Simulation summary

| crystal | space group | case | theory | remark | binding energy Eb (positive values indicate an attractive interaction) [eV] |
|---|---|---|---|---|---|
| Cu | #225 | Ru_Cu-C_i pair, 4.08 Å pair in a 108-site cell, 1 host atom common to both first shells, C–Cu coordination number 6 | RPBE on rescaled r2SCAN geometries | not checked against measurements; may not be converged with the k-mesh | 0.029 |